First-principles data

| formula | space group | case | theory | remark | result |
|---|---|---|---|---|---|
| bare Co(0001) | - | reaction MoCl5 → MoCl4* + Cl* at a full inhibitor layer of 3-hexyne (bound by hexyne → C6H9* + ½ H2; 3.4 per nm²), 1.47 nm² cell, gas at 10 Pa | transition-state theory on rev-vdW-DF2//r2SCAN+rVV10 | not checked against measurements; a product has no bond to the surface, and might desorb; each molecule is taken to wait as the bound ion; from a constrained structure, not a true saddle; the adsorbed precursor is ionized, so this holds only at about one per cell; the product can fall back, so it assumes a further step that takes 1 s; with estimated vibrations | log₁₀ of the net reaction rate per surface site (s⁻¹) at 250 °C, side reactions ignored -1.5; log₁₀ of the net reaction rate per surface site (s⁻¹) at 400 °C, side reactions ignored -4.3; log₁₀ of the net reaction rate per surface site (s⁻¹) at 550 °C, side reactions ignored -6.1 |
| Al1 As1 | F-43m | under uniaxial tension along [100], all other stress components relaxed | GGA-PBEsol | - | true tensile stress at 30% strain 22.3 GPa; true tensile stress at 32.5% strain 22.3 GPa; true tensile stress at 35% strain 20.7 GPa |
| two-atom system of uncharged Al and Pd in free space | - | pair energy minus the sum of the isolated-atom energies, lowest state found | scalar-relativistic r2SCAN | not checked against measurements | V(r = 1.8 Å) -1.547 eV; V(r = 2 Å) -2.961 eV |
| indium-doped wurtzite AlN (16.7% of cation sites) | - | (0001) thin film under -1% biaxial strain, one quasirandom Al40In8N48 supercell | GGA-PBEsol | the same calculation in r2SCAN+rVV10 missed its lab check | electromechanical coupling factor kt² 4.4 % |
| an isolated pair of neutral Cl and Ni atoms | - | lowest electronic state found, positive if the Ni end is positive | scalar-relativistic r2SCAN | - | dipole moment μ at an interatomic distance of 0.5 Å -1.68 D; dipole moment μ at an interatomic distance of 0.6 Å 1.30 D; dipole moment μ at an interatomic distance of 0.7 Å 0.58 D; dipole moment μ at an interatomic distance of 0.8 Å 0.62 D; dipole moment μ at an interatomic distance of 0.9 Å 1.26 D; dipole moment μ at an interatomic distance of 1 Å 1.97 D |
| amorphous InGaZnO4 | - | Ga atom (neighbours O at 1.81, 1.84 and 1.96 Å; nearest metal Ga at 2.98 Å; 1.98 Å from the defect) with the most spin in its sphere at an O vacancy (charge +1; the missing O was bonded to 1 In, 2 Ga and 1 Zn; nearest metals Ga at 2.0 Å, In at 2.4 Å, Ga at 2.5 Å, Ga at 2.8 Å and Zn at 2.9 Å) | LAK on r2SCAN geometries | not checked against measurements; a learned potential made the glass; it may ionize in a larger cell; the isotropic part lacks core polarization; this form is never the stable one in HSE06 | ⁶⁹Ga isotropic hyperfine coupling constant 2422 MHz; smallest-magnitude principal value of the ⁶⁹Ga hyperfine tensor 2352 MHz; intermediate-magnitude principal value of the ⁶⁹Ga hyperfine tensor 2355 MHz; largest-magnitude principal component of the gallium-69 hyperfine interaction 2560 MHz |
| anatase-type TiO2 with Ti-site co-doping by 1 Ga and 1 Sb per 8 formula units | - | space group P-42m, lowest-energy configuration sampled, fully relaxed at zero pressure, a ≤ b in the parent anatase frame | GGA-PBEsol | the same calculation in PBEsol on the r2SCAN+rVV10 structure missed its lab check | ε∞,aa 6.11; high-frequency dielectric constant along b 6.11; c-axis electronic dielectric constant 5.70 |
| O vacancy near an interface of the Hf0.5Zr0.5O2/SiO2/Si(001) stack | - | 1.7 Å into the amorphous SiO2 from interface 3, the second interface of SiO2 with Hf0.5Zr0.5O2, at a site bonded to 2 Si | r²SCAN | one site in one model; one charge is only metastable; the same calculation in HSE06 missed its lab check | (+1/0) charge transition level above the Si VBM -1.21 eV |
| antifluorite Ir2P | - | J ⟂ [10-1] within the (111) surface plane, single crystal, Fuchs-Sondheimer-type diffuse surfaces with p = 0 | r2SCAN + a Boltzmann size-effect model | not checked against measurements; its bulk resistivity comes from a calculation that missed its lab check; the lattice has imaginary phonons at 295 K in one or more functionals | thin-film resistivity at 295 K and 5 nm thickness 13.3 micro-ohm cm; thin-film resistivity at 295 K and 10 nm thickness 8.84 micro-ohm cm; thin-film resistivity at 295 K and 20 nm thickness 6.35 micro-ohm cm |
| the reaction Ti(NH2)Br2* → Ti(NH2)Br* + Br* on N/Ti-terminated TiN(100) | - | - | r2SCAN+rVV10//rev-vdW-DF2 | this method puts whole depositions too far uphill | energy change of the surface reaction, each species adsorbed on its own 0.50 eV |
| amorphous SiO2 surface with an OH density of 4.1 nm⁻² | - | trichloro(cyclopentadienyl)hafnium adsorbed, cell footprint 1.45 nm² | transition-state theory on ωB97M-V//r2SCAN+rVV10 | not checked against measurements; one patch of a glass that a learned potential made; the slab has a lower form | Arrhenius activation energy for molecular desorption (250 °C) 1.17 eV; base-10 logarithm of the rate constant for desorption of the intact molecule in s⁻¹ at 150 °C 5.1; base-10 logarithm of the rate constant for desorption of the intact molecule in s⁻¹ at 250 °C 7.8; base-10 logarithm of the rate constant for desorption of the intact molecule in s⁻¹ at 350 °C 9.6; base-10 logarithm of the rate constant for desorption of the intact molecule in s⁻¹ at 450 °C 10.8 |
| gas-phase addition reaction of VOCl3 with BH3 giving VH(BH2O)Cl3 | - | - | r2SCAN-D4//ωB97X-D3(BJ) | not checked against measurements; one step's saddle wasn't found in DFT | singlet TS enthalpy at 298 K with respect to the isolated reactants (step 2 of 2) -8.6 kJ mol⁻¹ |
| one Fe atom on a free-standing graphene monolayer with a divacancy and 4 substitutional O at its rim | - | landing site, 70 atoms in the sheet supercell | r2SCAN+rVV10 | - | adatom-side work function 3.97 eV |
| hydroxylated wurtzite ZnO(0001) with a bridging OH density of 5.6 × 10¹⁴ cm⁻² | - | Hf atom (in Cl3Hf; bonded to 3 Cl, and to 2 O of the surface) of the adsorbed product of the step O-H* + HfCl4 → O-HfCl3* + HCl, surface concentration Γ = 0.92 nm⁻² | r2SCAN+rVV10 | the slab has an unscreened polarization field; the product may have lower forms | shortest Hf–Cl bond length 2.36 Å; longest Hf–Cl bond length 2.63 Å; shortest Hf–O_surf bond distance 1.85 Å; longest Hf–O(surf) bond length 1.99 Å; height relative to the topmost heavy atom of the surface before adsorption 1.5 Å |
| wurtzite AlN | P63mc | vacancy of Al, charge -1, spin 1, about Cs symmetry, nucleus: N with 4 Al at 1.88 to 1.90 Å, 2.91 Å from the atom with the most spin, mean of 2 alike | DD-PBE0 on HSE06 geometries | - | isotropic part of the nitrogen-14 hyperfine tensor 1.69 MHz; b(¹⁴N) in A∥ = a + 2b 1.06 MHz; quadrupolar coupling constant CQ for nitrogen-14 -0.06 MHz; net unpaired spin inside the atomic Voronoi polyhedron 0.035 electrons |
| gaseous B2(OH)4 | - | name: tetrahydroxydiboron | ωB97X-D3(BJ) | - | length of the B–O bond 1.371 Å; length of the O–H bond 0.964 Å; B–B interatomic distance 1.720 Å |
| amorphous Ga-Zn mixed oxide with a molar Ga-to-Zn ratio of 2:1 | - | Ga atom (with a share of the trapped electrons; neighbours O at 1.91, 1.92 and 1.94 Å; nearest metal Ga at 2.40 Å; 2.02 Å from the defect) at an O vacancy holding one H (charge -1; as H on metal; the missing O was bonded to 2 Ga and 1 Zn; nearest metals Ga at 1.3 Å, Ga at 2.0 Å, Zn at 2.1 Å, Ga at 3.1 Å and Ga at 3.3 Å) | HSE06 ΔSCF on r2SCAN geometries | not checked against measurements; a learned potential made the glass; metals trap two of the electrons, and in HSE06 such forms are almost never as stable as charge +1; without the cell's charged background, about 0.2 eV higher per unit of positive charge | XPS chemical shift ΔEb of the Ga 2p level relative to its mean in the defect-free film -0.20 eV |
| gas-phase dissociation PhPO3H2⁺ → C6H6O3P⁺ (SMILES [O]P(=O)(O)c1ccccc1) + H | - | parent molecule: phenylphosphonic acid | ωB97M-V//ωB97X-D3(BJ) | not checked against measurements; a ground state's spin is unsure | dissociation energy at 0 K 5.16 eV |
| gallium-doped wurtzite Al0.67Sc0.33N (16.7% of cation sites) | - | (0001) growth plane, -1% biaxial strain, one quasi-random Al24Sc16Ga8N48 simulation cell, free of domain walls | DFT-LDA | not checked against measurements | piezoelectric stress constant e33 2.18 C m⁻²; piezoelectric stress constant e31 -0.77 C m⁻²; piezoelectric stress constant e15 -0.34 C m⁻²; e31,eff of a substrate-clamped thin film -2.12 C m⁻² |
| otherwise H-covered 4H-SiC(000-1) with bilayer steps | - | band of the C-H stretch of CH bonded to three Si (one mode per cell) at the reacting site after the step SiH4(g) → SiH3* + H* (at an atom of a step's edge and the lower terrace's nearest (bare Si and bare C); with very narrow terraces), cell covering 2.6 square nanometres | rev-vdW-DF2 | not checked against measurements; the product may have lower forms | surface-normal component of the infrared intensity per cell 0.0 km/mol |
| the gas-phase reaction Ni(Me-amd)2 → Ni(CH3NCNCH3)(Me-amd) + CH3 | - | Me-amd: N,N'-dimethylacetamidinate | r2SCAN-D4//PBE0-D3(BJ) | not checked against measurements | ΔH_rxn at 298 K 304.4 kJ mol⁻¹ |
| single Cu adatom on Mo(110) with Si in a quarter of its top layer | - | - | transition-state theory on r2SCAN+rVV10 | not checked against measurements; the added element's arrangement is assumed; the prefactor is assumed, and may be tenfold off | atomic exchange rate per path, adatom with surface atom, at 25 °C 0.089 s⁻¹; atomic exchange rate per path, adatom with surface atom, at 100 °C 46 s⁻¹; atomic exchange rate per path, adatom with surface atom, at 250 °C 57000 s⁻¹; atomic exchange rate per path, adatom with surface atom, at 400 °C 3e+06 s⁻¹ |
| pre-reactive complex in the gas-phase insertion reaction of MoCl4 with SiCl2 to give Mo(SiCl3)Cl3 | - | triplet state | PBE0-D3(BJ)//ωB97X-D3(BJ) | not checked against measurements | H(298 K) − ΣH(free reactants, 298 K) -42.8 kJ mol⁻¹ |
| amorphous In-Zn mixed oxide with a molar In-to-Zn ratio of 1:1 | - | O atom (neighbours Zn at 1.93 Å (which has 4 O), In at 2.08 Å (5 O), Zn at 2.12 Å (4 O), In at 2.24 Å (6 O); 2.93 Å from the defect) at an O vacancy (charge +2; the missing O was bonded to 1 In and 3 Zn; nearest metals Zn at 2.3 Å, Zn at 2.3 Å, Zn at 2.5 Å, In at 2.5 Å and Zn at 3.0 Å) | LAK on r2SCAN geometries | such values missed their lab check; a learned potential made the glass | ¹⁷O quadrupole coupling constant (C_Q) -3.22 MHz; asymmetry parameter of the nuclear quadrupole interaction 0.46 |